Simulation summary

When Cs2Rb2KCuSb2 (R-3m) is calculated with HSE06, the computed band gap is 1.3 eV.
When AuSi4 (Ccce, no. 68) is calculated with HSE03, the computed band gap is 0.0 eV.
We ran r2SCAN on GaIn4As2Sb3 (I-4m2, no. 119) (+1% [100] uniaxial strain) and found that its computed band gap is 0.0 eV.
We ran PBEsol on NaZnSb (P4/nmm) (+1.5% biaxial strain in the (001) plane) and found that its computed band gap is 0.0 eV.
We ran r2SCAN+rVV10 on SnGe8C7 (P3m1, no. 156) and found that its computed band gap is 0.0 eV.
We ran BLYP on VRhCoIr (Pmmm, no. 47) (biaxial ε_∥ = +1.6%, (001) plane) and found that its computed band gap is 0.0 eV.
When K3NaNb4O12 (Im-3m, no. 229) is calculated with LDA, the computed band gap is 1.4 eV.
We ran HSE06 on nickel orthosilicate (Ni2SiO4) (Fd-3m, no. 227) (-1% [111] uniaxial strain) (remark: doubtful: two programs disagree under PBEsol) and found that its computed band gap is 4.6 eV.
We ran HSE06 on Ti4MnAu3 (P4/mmm, no. 123) (constrained to the Ti4MnCu3 lattice) and found that its computed band gap is 0.0 eV.
We ran r2SCAN on Y3Ge7 (Cmmm) (+2.4% biaxial strain in the (001) plane) and found that its computed band gap is 0.0 eV.
We ran SCAN0 on normal spinel magnesium orthostannate (Fd-3m, no. 227) and found that its computed band gap is 4.8 eV.
We ran r2SCAN+rVV10 on Y2Ag2Cd3 (C2/m, no. 12) (constrained to the Y2Ag2Al3 lattice) and found that its computed band gap is 0.0 eV.
We ran HSE06 on Si5S6 (C2/m, no. 12) (-0.8% [100] uniaxial strain) and found that its computed band gap is 0.0 eV.
When C6H14S5 (C2, no. 5) (at 3 gigapascals) is calculated with LDA, the computed band gap is 3.1 eV.
We ran HSE06 on In7Zn5 (Pmm2) (on the lattice of In7Sn5) and found that its computed band gap is 0.0 eV.
We ran HSE06+D3(BJ) on W3S4Se2 (P3m1) and found that its computed band gap is 1.4 eV.